Calculations on CaTh₂N₃F(001) surface [Cmcm, No. 63] with r2SCAN+rVV10 (remark: the crystal distorts in a learned potential) yield a semi-local DFT electron affinity (EA) of 2.05 eV and a semilocal ionisation potential IP = E_vac − EV of 3.45 eV.

Calculations on AlB₄ (aluminum boride) [Pnma, No. 62] with DFT-r2SCAN yield a magnetic moment of 0.00 Bohr magnetons per atom.

Calculations on Ag₂HgSnTe₂S₂ [C2, No. 5] with HSE06 with spin-orbit coupling where it matters, at 300 K yield a HSE06 density-of-states hole mass mdh of 0.48 m_e.

Calculations on Ba₂Sc₁₂Pd₁₀CuSb₁₂S₂ [P4̄m2, No. 115] with DFT-r2SCAN yield a rigidity modulus of 42 GPa and an elastic modulus of 108 GPa.

With DFT-r2SCAN, we obtain for MnFe2S4 [I-4] a density of 3.28 g cm⁻³, an energy above the convex hull of competing phases of 47 meV atom⁻¹ and a cohesive energy (E_coh) of 4.15 eV atom⁻¹.

With DFT-HSE06, we obtain for SrTi3O7 [P21/m] a calculated Eg of 4.07 eV.

With DFT-r2SCAN, we obtain for TiAu intermetallic [P4/nmm, No. 129] an E_form of -0.41 eV atom⁻¹.

With DFT-HSE06, we obtain for Cu₂Ge₂Se₃ [I2₁3, No. 199] a calculated Eg of 1.08 eV.

With PBEsol against the same mixture relaxed again, we obtain for LaCo3Ni2 [P6/mmm] (compare: mixture) a PBEsol decomposition energy ΔE_decomp (compound minus competing-phase mixture) of 79 meV atom⁻¹.

Calculations on Mg₂ZnBeTe₄ (magnesium zinc beryllium telluride) [I4̄, No. 82] with DFT-HSE06 yield a calculated Eg of 3.08 eV.

With r2SCAN+rVV10, we obtain for MgBeTe₂ (magnesium beryllium telluride) [Pna2₁, No. 33] a mean atomic volume of 27.6 Å3/atom.

With HSE06+D3, we obtain for neodymium(III) selenide [Pnma, No. 62] (remark: 4f moments left out) a magnetic moment of 0.00 Bohr magnetons per atom.

Calculations on Sm(CN₂)Cl [P2₁/m, No. 11] with DFT-r2SCAN (remark: 4f levels left out) yield a calculated Eg of 3.77 eV.

Calculations on beryllium polonide [P6₃mc, No. 186] with DFT-r2SCAN yield a B0 of 50 GPa.

With r2SCAN+rVV10, we obtain for FrLiAl₄Sb₂Te₄(001) surface [C2, No. 5] a semilocal ionisation potential IP = E_vac − EV of 4.21 eV and a semi-local DFT electron affinity (EA) of 2.40 eV.

With DFT-r2SCAN, we obtain for IrPd₁₂Cu₇Au₁₂ intermetallic [Pm3̄m, No. 221] a maximum atomic magnetic moment μ_max of 0.52 μB, a volume magnetization μ0M of 0.00 T, a modulus of the electron spin polarization P(EF) of 0.00 % and an E(lowest non-FM order) − E(FM) of -5.6 meV per magnetic atom.